Within hybrid DFT (HSE06), ordered Na0.5Li1.5BeTe1.5S0.5 (Cm, monoclinic) is found to have a mean bond length at the S site for 2-fold coordination of 2.070 Å and a mean bond length at the Te site for 2-fold coordination of 2.496 Å. Within DFT (r2SCAN), Ba2Te2Se3S (Fmm2) is found to have a mean bond length at the S site for 2-fold coordination of 2.674 Å. Within DFT (r2SCAN), ordered GaSe0.75S1.25 (P1, triclinic) is found to have a mean bond length at the S site for 2-fold coordination of 2.288 Å. ordered RbAuSe0.75S0.25 (Imm2, orthorhombic) was studied in DFT (r2SCAN) (remark: doubtful: two programs disagree under PBEsol), where its mean bond length at the S site for 2-fold coordination equals 2.321 Å. Al2Te2S (P1, triclinic) was studied in DFT (r2SCAN), where its mean bond length at the S site for 2-fold coordination equals 2.335 Å. Within DFT (r2SCAN), Rb2PdSeS (C2/m, monoclinic) is found to have a mean bond length at the S site for 2-fold coordination of 2.401 Å and a mean bond length at the Se site for 2-fold coordination of 2.495 Å. NaGaGeSe2S2 (C2, monoclinic) was studied in DFT (r2SCAN), where its mean bond length at the S site for 2-fold coordination equals 2.253 Å and its mean bond length at the Se site for 2-fold coordination equals 2.392 Å.